Calculated properties

Crystal, Space group, System, Method, Result
cubic W, Im-3m, "random distribution of Ag on the W sublattice, defect-to-lattice-site ratio 3.0:100", GGA-PBEsol, shortest distance from Ag to the nearest Ag 2.69 Å; shortest distance from Ag to the nearest W 2.73 Å; shortest distance from W to the nearest W 2.64 Å
orthorhombic TiSi₂, Fddd, "random distribution of Ag on the Ti sublattice, Ti-site fraction 9%, overall site fraction 2.9/100", GGA-PBEsol, shortest distance from Ag to the nearest Ag 3.19 Å; shortest distance from Ag to the nearest Ti 3.07 Å; shortest distance from Ag to the nearest Si 2.55 Å; shortest distance from Ti to the nearest Ti 3.12 Å; shortest distance from Ti to the nearest Si 2.47 Å; shortest distance from Si to the nearest Si 2.42 Å